## ordered InBr$_{0.5}$Cl$_{0.5}$ (Pmmn), (4,4) superlattice
DFT (r2SCAN) results
remark: doubtful
direction-averaged hole mass m$_h$ (harmonic mean): 0.277 mₑ

## MgVIrZn (F$\bar{4}$3m)
hybrid DFT (HSE06) results
direction-averaged hole mass m$_h$ (harmonic mean): 0.643 mₑ

## Mg$_4$ZnHgAs$_4$ (P3m1), (1,1) superlattice
DFT (r2SCAN) results
direction-averaged hole mass m$_h$ (harmonic mean): 0.257 mₑ
median of the optical transition energies: 3.523 eV

## Ca$_2$MoSeO$_8$ (I$\bar{4}$), (1,1) superlattice
SG4 results
remark: doubtful
direction-averaged hole mass m$_h$ (harmonic mean): 4.472 mₑ

## scheelite-type BaWO4 (I41/a)
DFT (r2SCAN) results
remark: doubtful
direction-averaged hole mass m$_h$ (harmonic mean): 3.059 mₑ

## MgZnC (P3m1), (3,3) superlattice
mTASK results
direction-averaged hole mass m$_h$ (harmonic mean): 0.151 mₑ

## monoclinic ordered CuAl₀.₅In₀.₅Br₄ (C2), 1 + 1 superlattice
DFT (r2SCAN) results
remark: doubtful
direction-averaged hole mass m$_h$ (harmonic mean): 3.740 mₑ

## Rb$_2$ZrBr$_6$ (Fm$\bar{3}$m)
DFT (r2SCAN) results
remark: doubtful
direction-averaged hole mass m$_h$ (harmonic mean): 1.233 mₑ

## YLuAg$_2$Te$_4$ (P$\bar{3}$m1), (1,1) superlattice
SCAN results
direction-averaged hole mass m$_h$ (harmonic mean): 0.233 mₑ

## Cu$_2$C$_2$N$_2$SeS (P3m1), (2,2) superlattice
DFT (r2SCAN) results
direction-averaged hole mass m$_h$ (harmonic mean): 0.698 mₑ

## La$_2$C$_2$N$_4$BrCl (Pm), (1,1) superlattice
DFT (r2SCAN) results
remark: doubtful
direction-averaged hole mass m$_h$ (harmonic mean): 5.073 mₑ

## CaMgTaN3 (C2)
DFT-PBEsol results
direction-averaged hole mass m$_h$ (harmonic mean): 0.542 mₑ